Calculated properties

(110)-oriented CsCl-type AlPd surface, 6.5 Å thick / optB88-vdW / density of states within about 0.2 eV of the Fermi energy: 0.401 states/eV per atom
rhombohedral Ga2AsBi in No. 160 / PET-OMat-S (machine-learned potential) / volume per atom: 28.7 A^3/atom
(001)-oriented orthorhombic Sn2ZnO5 surface in No. 63, 10.3 Å thick / PBEsol / electron affinity (EA): 5.82 eV
(100)-oriented monoclinic Ti2GeSi3 surface in No. 5, 8.4 Å thick / PBEsol / density of states within about 0.2 eV of the Fermi energy: 0.483 states/eV per atom
monoclinic Si2C in No. 6 / PBEsol / lattice constant a: 6.833 Å / b-axis lattice constant: 2.832 Å / c: 8.432 Å / ρ_calc: 2.891 g/cm³ / mean NN distance: 1.899 Å / angle between the a and c axes of the conventional cell: 106.3 degrees
Janus SnSSe in No. 156, 2D sheet, layer count 1 / PBE+D3(BJ) / effective mass of electrons: 0.34 m₀
monoclinic Zn4SSeTe2 in No. 8 / Stillinger-Weber (force field) (remark: without LO-TO splitting) / highest phonon wavenumber at q = 0 (without LO–TO splitting): 417 1/cm
hexagonal Sc5Si3 in No. 193, neutral point defect V_Si, calculated in a cell of 32 atoms / PBEsol / density of states within about 0.4 eV of the Fermi energy: 0.784 states/eV per atom
orthorhombic Al2ZnP2I2 in No. 42, 2D sheet, 2L / PBE+D3(BJ) / computed smallest direct gap: 1.444 eV
orthorhombic PdLi2O2 in No. 71, point defect F_O, 1 out of 18 / HSE06@PBE (remark: doubtful) / computed largest gap near EF: 1.109 eV
NiPS3, sheet / PBE (remark: not the ground state; doubtful) / vacuum work function: 5.27 eV
(110)-oriented Heusler NiCo2Ge surface in No. 225, 4.0 Å thick / PET-OMat-S (machine-learned potential) / specific surface energy: 1.61 J/m2
rhombohedral Al3NO3 in No. 166, neutral point defect N_i, calculated in a cell of 28 atoms / RPBE / computed largest gap near EF: 1.139 eV / computed electronic gap between occupied and empty levels: 1.139 eV
rhombohedral RbO3Br in No. 160 / r2SCAN / volume per atom: 18.0 A^3/atom
(11-20)-oriented trigonal SiC2 surface in No. 164, 8.7 Å thick / PBEsol / computed bandgap: 0.00 eV
ZnMgCd2Cl8, 2D sheet / LDA (remark: doubtful: it includes the strain energy of another functional's geometry) / ΔEf: -1.41 eV atom⁻¹